DFT results

formula  symmetry  case  theory  remark  ²⁷Al isotropic hyperfine coupling constant [MHz]  ²⁷Al dipolar hyperfine coupling b (A_∥ = a_iso + 2b) [MHz]
wurtzite AlN  P63mc  Pd on Al's site, charge -1, spin 1, about Cs symmetry, nucleus: Al with 4 N at 1.81 to 1.90 Å, 3.16 Å from the atom with the most spin, mean of 2 alike  HSE06  the isotropic part lacks core polarization  2.34  0.61
theta-alumina  C2/m  vacancy-nitrogen pair (v_Al–N_O), charge -2, spin 1, on the Al site with 4 O at a mean 1.77 Å and the O site with 3 Al at a mean 1.83 Å, about Cs symmetry, nucleus: Al with 6 O at 1.84 to 1.96 Å, part of the defect, 3.53 Å from the atom with the most spin  HSE06  the isotropic part lacks core polarization  -0.17  0.45